Simulation summary

An unsupported (0001) film with a thickness of 0.71 nm, made of WC (space group #187) (5-atomic-layer slab, W termination on both surfaces, ordered Cl overlayer adsorbed on the upper one at a coverage of 6.8 atoms/nm²) was studied in RPBE on rescaled r2SCAN geometries (remark: not checked against measurements; the adsorbed atoms are so close that they probably repel and overlap), where its adsorption energy per Cl atom relative to ½ Cl2 (negative = bound, no ZPE) equals -2.03 eV.